First-principles data

## CrSBr (space group Pmmn, no. 59)
DFT-LDA results
mean atomic volume: 21 Å^3/atom